First-principles data

Within r2SCAN, Ag3AsS3 in No. 161 is found to have a band gap pressure coefficient of -85.1 meV/GPa, a theoretical dE_g/d ln V of 2.57 eV, a theoretical direct-gap volume deformation potential aV of 0.72 eV and a hydrostatic bulk modulus of 30.2 GPa. As measured, it has a bulk modulus of 36.8 GPa (proustite, single crystal, 298 K, adiabatic). Bi2Sn2Y5 in No. 64 was studied in r2SCAN+rVV10, where its Y 4d projected DOS at the Fermi level (states/eV per Y atom) equals 0.93, its Sn 5s projected DOS at the Fermi level (states/eV per Sn atom) equals 0.007, its Sn 5p projected DOS at the Fermi level (states/eV per Sn atom) equals 0.098, its Bi 6s projected DOS at the Fermi level (states/eV per Bi atom) equals 0.007 and its Bi 6p projected DOS at the Fermi level (states/eV per Bi atom) equals 0.051. Within HSE06, AgLaCaGe in No. 216 is found to have a theoretical energy band gap of 0.00 eV. C8H14Cu2N6O5 in No. 15 was studied in r2SCAN+rVV10, where its theoretical minimum direct energy gap equals 1.76 eV. Within r2SCAN, Pb2PdLi2 in No. 70 is found to have a ρλ product along the least favorable axis of 18.2 ×10⁻¹⁶ Ω m². Within r2SCAN, Sc10Ga3Ge3 in P-62m is found to have a N(EF) of 0.48 per eV per atom. FeAcTeO6 in No. 163 was studied in r2SCAN+U, where its absolute value of the spin moment μS at the Fe site (SOC included) equals 4.02 Bohr magnetons. Ag2MgBa3 in No. 123 was studied in r2SCAN, where its plasma energy ħω_p equals 3.63 eV, its root mean square (RMS) electron velocity on the Fermi surface equals 4.54 ×10⁵ m/s, its resistivity–mean free path product (ρλ) equals 18.4 ×10⁻¹⁶ Ω m², its plasma frequency along the direction where it is lowest equals 3.56 eV, its ωp,max equals 3.77 eV and its ρ × λ (best axis) equals 17.9 ×10⁻¹⁶ Ω m².